Calculated properties

Q: What does band alignment (HSE06, as a correction to r²SCAN) give for the (100) face of Bi1 O4 Ti1 Tl1 (space group P2₁/c, no. 14) (against: CdTe)?
A: The E_CBM − E_CBM(CdTe) at the HSE06 level is 2.55 eV, the HSE06 VBO for holes coming from CdTe is -0.43 eV and the lowest carrier injection barrier from CdTe calculated with the HSE06 hybrid functional is -0.43 eV.